rhombohedral sodium yttrium chloride (Na3YCl6) [R-3] by PBE (remark: doubtful: it includes the strain energy of another functional's geometry) => formation energy from the elements -2.0 eV/atom
monoclinic AlAsIn2P2 [Cm] by PBE (remark: doubtful: it includes the strain energy of another functional's geometry) => formation energy from the elements -0.3 eV/atom